Simulation summary

- intermediate of the gas-phase protolysis Ru(CH3)Cp(CO)2 + CH3CH2OH → Ru(CH3CH2O)Cp(CO)2 + CH4, singlet, in which the incoming O or N is bound to a CO's carbon, off the path: ωB97X-D3(BJ) separation of the hydrogen and carbon atoms between which the reaction forms a bond 1.14 Å, hydrogen-carbon bond order from Mayer analysis for the bond that the reaction forms 0.82
- gas-phase protolysis NiCp(NO) + HCl → NiCl(NO) + CpH: ωB97X-D3(BJ) new H–C bond length in the second product 1.11 Å, Mayer bond order (MBO) of the newly formed H–C bond in the second product 0.92